First-principles data

a 5-layer stack of WS2 in AbA BaB CbC BcB CbC stacking, sites lettered from the bottom, anions in capitals by rev-vdW-DF2 (remark: not checked against measurements) → lattice parameter fixed to that of the isolated monolayer 3.170 Å, interlayer binding energy per interface 22.79 meV/Å^2, Δφ (electrostatic potential in vacuum, above minus below) 61.2 mV, out-of-plane 2D polarization (positive upward) 0.542 pC/m
parallel bilayer MoS2 on the sliding pathway with initial state AbA BcB and final state AbA CaC, anion sites in capitals, lowest plane first, at a biaxial strain of +1% by LDA (remark: not checked against measurements) → fixed lattice constant (a = (1 + ε)a_monolayer at the applied strain ε) 3.152 Å, Δ(V_vac,top − V_vac,bottom) 178.3 mV, switchable 2D polarization (half the absolute change in out-of-plane dipole moment per unit area) 0.789 pC/m, sliding barrier ΔE 20.45 meV per unit cell, interlayer sliding barrier per unit area 2.378 meV/Å^2, maximum interlayer shear stress 671 MPa
stack of 4 WSe2 monolayers arranged as AbA CaC AcA CaC, stacking sequence read from the bottom up, capital letters denote anions by optB86b-vdW (remark: not checked against measurements) → lattice parameter fixed to that of the isolated monolayer 3.297 Å, interlayer binding energy per interface 25.19 meV/Å^2, Δφ (electrostatic potential in vacuum, above minus below) 50.5 mV, out-of-plane 2D polarization (positive upward) 0.447 pC/m